1. La3Ga3Ge (space group Imm2): SevenNet-0 (machine-learned potential) lowest zone-centre optic mode frequency (negative when imaginary) 35.76 cm^-1
2. Bi1 Cs1 Li1 Tl1 (space group R3m, no. 160): GGA-PBEsol lowest zone-centre optic mode frequency (negative when imaginary) 46.73 cm^-1
3. Cu1 In2 Pd3 (space group P4/mmm, no. 123): GGA-PBEsol lowest zone-centre optic mode frequency (negative when imaginary) 77.78 cm^-1
4. Ca1 In4 Zn1 (space group Cmcm, no. 63): GGA-PBEsol lowest zone-centre optic mode frequency (negative when imaginary) 31.62 cm^-1
5. Li2YO6I (space group R-3): GGA-PBEsol lowest zone-centre optic mode frequency (negative when imaginary) 157.4 cm^-1
6. Al3 In2 P5 (space group R3m, no. 160): GGA-PBEsol lowest zone-centre optic mode frequency (negative when imaginary) 44.64 cm^-1, average high-frequency dielectric constant 9.264, mean long-wavelength refractive index 3.044
7. Ag3 Cu1 In1 (space group Pnma, no. 62): PET-OMAD-S (machine-learned potential) lowest zone-centre optic mode frequency (negative when imaginary) 29.20 cm^-1
8. Al5 P3 Sb2 (space group Imm2, no. 44): PET-OMAD-S (machine-learned potential) lowest zone-centre optic mode frequency (negative when imaginary) 59.27 cm^-1
9. In1 Mg2 N1 (space group P63/mmc, no. 194): PET-OMAD-S (machine-learned potential) lowest zone-centre optic mode frequency (negative when imaginary) 31.80 cm^-1
10. Co5 Pt2 (space group C2/m, no. 12): GGA-PBEsol lowest zone-centre optic mode frequency (negative when imaginary) 98.83 cm^-1
11. Mg2PdGa3 (space group P63/mmc): GGA-PBEsol lowest zone-centre optic mode frequency (negative when imaginary) 52.92 cm^-1
12. Mn2 Ni4 Zn3 (space group C2/m, no. 12): MACE-MPA-0 (machine-learned potential) lowest zone-centre optic mode frequency (negative when imaginary) 99.97 cm^-1
13. Pt3 Rh1 Ru4 (space group P4mm, no. 99): GGA-PBEsol lowest zone-centre optic mode frequency (negative when imaginary) 60.33 cm^-1
14. Al4 Co1 Cu1 Ru2 (space group P4mm, no. 99): GGA-PBEsol lowest zone-centre optic mode frequency (negative when imaginary) 106.4 cm^-1
15. Cs2Cd2OSe2 (space group C2/m): SevenNet-0+D3(BJ) (machine-learned potential) lowest zone-centre optic mode frequency (negative when imaginary) 46.57 cm^-1
16. PtAu4Ag4 (space group I4/mmm): GGA-PBEsol lowest zone-centre optic mode frequency (negative when imaginary) 79.19 cm^-1
17. Sr3As2 (space group Immm): GGA-PBEsol lowest zone-centre optic mode frequency (negative when imaginary) 66.93 cm^-1
18. Cr2 Ru1 V3 (space group P4/mmm, no. 123): PET-OMat-S (machine-learned potential) lowest zone-centre optic mode frequency (negative when imaginary) 97.92 cm^-1
19. Co3Ag2Al (space group C2/m): SevenNet-0 (machine-learned potential) lowest zone-centre optic mode frequency (negative when imaginary) 71.57 cm^-1
20. Ti2AgCu3 (space group P3m1): GGA-PBEsol lowest zone-centre optic mode frequency (negative when imaginary) 51.55 cm^-1
21. Ca2NbN3 (space group C2/c): GGA-PBEsol lowest zone-centre optic mode frequency (negative when imaginary) 80.26 cm^-1, average high-frequency dielectric constant 6.904, mean long-wavelength refractive index 2.628
22. Ge2 Ni1 Pd2 Ru1 (space group P42/nmc, no. 137): GGA-PBEsol lowest zone-centre optic mode frequency (negative when imaginary) 36.83 cm^-1
23. PdNi4Cu4 (space group I4/mmm): EAM (force field) lowest zone-centre optic mode frequency (negative when imaginary) 132.9 cm^-1
24. As2 B2 Ga1 Sb1 (space group Imm2, no. 44): PET-MAD-S 1.6 (machine-learned potential) lowest zone-centre optic mode frequency (negative when imaginary) 96.10 cm^-1
25. Ag1 In1 Sn3 (space group C2/m, no. 12): GGA-PBEsol lowest zone-centre optic mode frequency (negative when imaginary) 33.70 cm^-1
26. Ag1 Au1 Ta1 (space group P4/nmm, no. 129): EAM (force field) lowest zone-centre optic mode frequency (negative when imaginary) 38.70 cm^-1
27. Mg4 Zn3 (space group P63/m, no. 176): GGA-PBEsol lowest zone-centre optic mode frequency (negative when imaginary) 52.82 cm^-1
28. Fe2PtAl3 (space group P4/mmm): MACE-MPA-0 (machine-learned potential) lowest zone-centre optic mode frequency (negative when imaginary) 100.2 cm^-1
29. AgCuF3 (space group Pnma): SevenNet-l3i5 (machine-learned potential) lowest zone-centre optic mode frequency (negative when imaginary) 39.64 cm^-1
30. Fe2 Ni5 (space group R-3m, no. 166): GGA-PBEsol lowest zone-centre optic mode frequency (negative when imaginary) 67.59 cm^-1
31. Cu8Ge (space group I4/mmm): GGA-PBEsol lowest zone-centre optic mode frequency (negative when imaginary) 130.9 cm^-1
32. Se4 Te1 Zr1 (space group C2/m, no. 12): rVV10 lowest zone-centre optic mode frequency (negative when imaginary) 28.84 cm^-1